Calculated properties

Q: What does hybrid DFT (HSE06) give for Mg on Zn's site next to a vacancy of Ga in InGaZnO4 in P2/m (an ordered alloy)?
A: The net spin moment (charge -3) is 0 μB.

Task: estimate the hybrid DFT (HSE06) result for the (10-11) surface plane of Ag3NSeO3 in R3c (outermost layer a half-occupied layer of O, subsurface O and Ag, from the bulk band edges).
Answer: electron affinity 4.54 eV

Q: What does r²SCAN with HSE06 band edges give for a Ni substitutional on Te in beta-tellurium(VI) oxide?
A: The emission width at 300 K (hole capture at charge -1) is 0.39 eV.

Q: What does r²SCAN with HSE06 band edges give for a Se substitutional on P in Ag3P11 in Cm (site 2a at 0.81 0 0.04)?
A: The zero phonon line (hole capture at charge 0) is 0.91 eV, the relaxation energy (hole capture at charge 0) is 0.47 eV, the mean phonon energy (hole capture at charge 0) is 20 meV, the lower bound on the Huang Rhys factor (hole capture at charge 0) is 23.1, the classical barrier to nonradiative capture (hole capture at charge 0) is 0.11 eV and the emission peak if radiative (hole capture at charge 0) is 0.45 eV.

Task: estimate the r²SCAN+rVV10 result for the (001) surface plane of AgOCN (silver isocyanate) in P21/m (outermost layer O, subsurface C and N).
Answer: outer atoms move out from slab middle (O) -0.05 Å

Task: estimate the DFT (r2SCAN) result for the (110) surface of Ti3Pt4Bi2Sb2 in I-42m (ending in TiPt2Sb2 over Pt and, on the other side, ending in Pt over Ti2Bi2).
Answer: mean surface energy 1.36 J/m² and mean tensile surface stress averaged over directions 1.7 N/m

Q: What does hybrid DFT (HSE06) give for the (110) surface of TlSnPS4 in Pna21 (ending in Tl over S, from the bulk band edges)?
A: The ionization potential is 5.31 eV.

Task: estimate the DFT (r2SCAN) result for Ba in dilute solid solution in A15 trivanadium silicide in Pm-3n (remark: it replaces Si).
Answer: heat of solution at saturation 4.82 eV and change of volume 8.8 Å³ per solute atom

Task: estimate the r²SCAN with HSE06 band edges result for a Si substitutional on B in CaAl2O(BO3)2 in R-3c (in the growth that favours it most).
Answer: formation energy with Fermi level at valence band top (charge +1) -1.00 eV, formation energy with Fermi level at valence band top (charge 0) 2.17 eV and formation energy with Fermi level at valence band top (charge -1) 6.94 eV

Q: What does DFT (r2SCAN) give for a neutral Cu-site vacancy in ZrCuSi in Pnma (Cu-rich)?
A: The formation energy is 1.36 eV.

Task: estimate the hybrid DFT (HSE06) result for a N substitutional on O in kyanite (Al2SiO5) (site 2i at 0.26 0.5 0.72).
Answer: zero phonon line (electron capture at charge 0) 4.56 eV, relaxation energy (electron capture at charge 0) 1.46 eV, mean phonon energy (electron capture at charge 0) 91 meV, lower bound on the Huang Rhys factor (electron capture at charge 0) 16.1, classical barrier to nonradiative capture (electron capture at charge 0) 1.64 eV and emission peak if radiative (electron capture at charge 0) 3.10 eV

Q: What does r²SCAN+rVV10 give for C18H10FeN6Pd in Pnnm?
A: The layer thickness between outermost nuclei is 13.54 Å, the layer spacing in the crystal is 8.48 Å and the shortest contact between layers is 2.89 Å.

Q: What does DFT (r2SCAN) give for a neutral Bi-site vacancy in Bi12GeO20 in I23 (Bi-rich)?
A: The formation energy is 5.51 eV.

Task: estimate the r²SCAN+rVV10 result for a neutral S-site vacancy in Ba2ZrS4 in I4/mmm (site 4e at 0 0 0.16, S-rich).
Answer: unrelaxed formation energy 3.42 eV and change of net moment 0.0 μB

Task: estimate the DFT (r2SCAN) result for the (100) surface plane of melilite-type Ba2ZnGe2OS6 (outermost layer S, subsurface Ba, from the bulk band edges).
Answer: electron affinity 3.70 eV

Q: What does DFT (r2SCAN) give for a neutral Co-site vacancy in antiperovskite Co3ZnC (Co-rich)?
A: The formation energy is 0.98 eV.

Q: What does DFT (r2SCAN) give for the (0001) surface of NdPtSn in P-62m (ending in Pt2Sn3 over Nd3Pt)?
A: The work function is 4.73 eV.

Task: estimate the r²SCAN+U result for the (110) surface plane of SrGaMoO5 in C2/c (outermost layer O, subsurface Sr).
Answer: computed gap at face 1.11 eV

Task: estimate the r²SCAN+rVV10 result for the (010) surface plane of Ca2ScGaTe5 in Cmc21 (outermost layer ScTe, subsurface Te, from the bulk band edges).
Answer: ionization potential 5.26 eV

Q: What does r²SCAN with HSE06 band edges give for interstitial Cu in vysotskite (PdS) in P42/m (in the growth that favours it most)?
A: The formation energy with Fermi level in mid gap is 0.26 eV.

Q: What does DFT (r2SCAN) give for the (10-10) surface of IrO3 in P6322 (ending in half a plane of O over IrO2)?
A: The surface energy is 1.11 J/m².

Task: estimate the DFT (r2SCAN) result for the (101) surface plane of Ti4VRh3 in I4/mmm (outermost layer a half-occupied layer of Rh, subsurface Ti and V and, on the other side, outermost layer a half-occupied layer of Rh, subsurface Ti, Rh, Ti and Rh).
Answer: mean surface energy 2.54 J/m² and mean tensile surface stress averaged over directions 1.8 N/m

Task: estimate the r²SCAN with HSE06 band edges result for an Y substitutional on Ca in SrCaF4 in R-3m (in the growth that favours it most) (remark: further charges may be stable).
Answer: formation energy with Fermi level in mid gap -2.81 eV

Task: estimate the RPA+ on r²SCAN's orbitals result for W migration by the interstitial mechanism in ZnTe (zinc-blende, charge 0, unpaired electrons: 4) (remark: The search reached its limit of time before it had tried every likely hop, so a lower path is likelier than usual; this method missed its lab check).
Answer: migration barrier (in all three dimensions) 0.75 eV